Computed values

formula & symmetry & case & method & remark & result \\
\hline
thallium gallium ditelluride & - & free-standing 2D crystal & DFT (r2SCAN) & - & theoretical VBM–CBM gap 0.9 eV \\
InGaN2 & P-4m2 & +3% uniaxial strain along [110] & DFT-PBE & - & strain energy 3.868 meV atom⁻¹; uniaxial normal stress (compression negative) 3.647 GPa \\
YBi$_2$Pb & No. 123 & - & WC & - & atomic volume 29 A^3/atom \\
CuAsCl$_4$ & No. 12 & - & PBE+D3(BJ) & - & theoretical VBM–CBM gap 0.3 eV \\
AuCuSn$_2$ & No. 148 & - & PW91 & - & ΔH$_f$ 0.0 eV/atom \\
TaMoS$_4$ & No. 187 & +1.5% biaxial strain in the (0001) plane & DFT (LDA) & - & DOS near E$_F$ (about ±0.2 eV) 0.398 states/eV per atom; strain energy 6.950 meV atom⁻¹; average in-plane normal stress (+ tensile, − compressive) 4.155 GPa \\
PdNi$_3$ & No. 65 & - & MACE-MPA-0 (machine-learned potential) & - & incompressibility 197 GPa \\
carbon & - & free-standing 2D crystal, +2.4% uniaxial strain in its plane, at right angles to a shortest lattice vector & DFT-PBE & without LO-TO splitting & ω$_{max}$(Γ) 1541 cm-1 \\
La$_2$FeScO$_6$ & No. 123 & - & DFT (LDA) & - & ΔH$_f$ -3.2 eV/atom \\
In$_3$Ga$_2$P$_3$As$_2$ & No. 44 & - & SevenNet-0 (machine-learned potential) & - & atomic volume 25 A^3/atom \\
alpha-tin(II) oxide & No. 129 & +1.6% biaxial strain in the (001) plane & revPBE+D3(BJ) & - & strain energy 4.213 meV atom⁻¹; average in-plane normal stress (+ tensile, − compressive) 2.395 GPa \\
MgIn$_2$HfO$_6$ & No. 164 & +2.25% uniaxial strain along [11-20], other dimensions held & DFT-PBEsol & - & static dielectric constant 21 \\